With rev-vdW-DF2, we obtain for Zr2TiS3Se3 (R3) a volume of 23 Å³/atom.
With SevenNet-l3i5 (machine-learned potential), we obtain for the point defect Cd_Sc in La2ScTaO7 (Imma) (substitution level 1/4) a substitution energy of 7.1 eV.
With AM05, we obtain for the (110) surface of ScCu2Al (Fm-3m) (8.7 Å film) a surface energy of 1.8 J/m2.
With PBEsol, we obtain for MnZnF4(010) surface (P21/c) (t_film = 7.2 Å) (remark: not the ground state) an ionization energy of 5.7 eV.
Calculations on the point defect K_Ba in Ba2SrTi3O9 (Cm) (substitution level 1/4) with PBEsol yield a lattice constant a of 5.594 Å, a lattice constant b of 16.76 Å, a lattice constant c of 3.932 Å, a mean distance from the doped site to its 12 nearest neighbours of 2.824 Å and a change in volume per atom of -0.855 %.
Calculations on the point defect Ca_Ba in BaGa3Al4 (P4/mmm) (substitution level 1/4) with PET-OMat-S (machine-learned potential) yield a substitution energy of 0.4 eV.
With MS-PBEl, we obtain for TiV2Ge2 (P4/mbm) a theoretical band gap of 0.0 eV.
With HSE06, we obtain for Ru3Ir8 (C2/m) a density of states within about 0.4 eV of the Fermi level of 0.721 states/eV per atom.
Calculations on Ti2N2O(010) surface (Cmc21) (t_film = 6.0 Å) with PBEsol yield an electron affinity of 2.7 eV.
With r²SCAN, we obtain for Ti5In2Sb (I4/mmm) an energy of formation of -0.4 eV/atom.
With GAM, we obtain for a neutral Ir vacancy in Ir2AuTe4 (Fd-3m) (56-atom cell) a density of states within about 0.4 eV of the Fermi level of 0.475 states/eV per atom.
With MACE-MPA-0+D3(BJ) (machine-learned potential), we obtain for the neutral point defect Li_i in ordered Mg0.5Zn1.5SiO4 (C2) (28-atom supercell, elemental reference states) a defect formation energy of -0.3 eV.
Calculations on AuSbS2 (P-1) with r²SCAN yield an energy of formation of -0.2 eV/atom.
With r²SCAN, we obtain for Ru substituting for Fe in FeSi4P4 (P1) (1 in 4) a lattice constant a of 4.890 Å, a lattice constant b of 5.569 Å, a lattice constant c of 6.087 Å, a mean distance from the doped site to its 6 nearest neighbours of 2.374 Å and a change in volume per atom of 1.520 %.
Calculations on ordered CdSe0.25S0.25Te0.5 (Pm) with HSE06 yield a theoretical band gap of 1.0 eV.
Calculations on the point defect Si_Sb (site 1 of 4) in ordered In0.75Al0.25As0.5Sb0.5 (Cm) (substitution level 1/8) with r²SCAN yield a substitution energy of 1.2 eV.
With HSEsol, we obtain for Ta3Mo4Cr (P4/mmm) a density of states within about 0.2 eV of the Fermi level of 0.417 states/eV per atom.
With PET-OMAD-S (machine-learned potential), we obtain for TaPt (Pmma) a volume of 16 Å³/atom.
With PET-OMat-S (machine-learned potential), we obtain for the point defect Hf_Yb (9-fold site) in Yb5Ag3 (Fmmm) (substitution level 1/20) (remark: doubtful: it relaxed to a cell whose proportions differ from the given one's by over 8%) a substitution energy of 0.9 eV.
Calculations on the point defect Si_Ge in Pd7InGe2 (Fmmm) (substitution level 1/6) with r²SCAN+SOC yield a density of states within about 0.4 eV of the Fermi level of 0.292 states/eV per atom.
Calculations on the neutral point defect V_Bi in PtBi2Se (R-3m) (supercell of 28 atoms) with v2-sregTM yield a density of states within about 0.4 eV of the Fermi level of 0.470 states/eV per atom.
With HSE06, we obtain for Nb8NiPt3 (C2/m) a volume of 16 Å³/atom.
Calculations on Cs3ReO4(100) surface (I-42m) (t_film = 13.4 Å) with PBEsol yield an ionization energy of 2.9 eV.
Calculations on BaIn3Bi(100) surface (I4mm) (t_film = 7.3 Å) with PBEsol yield a theoretical band gap of 0.0 eV.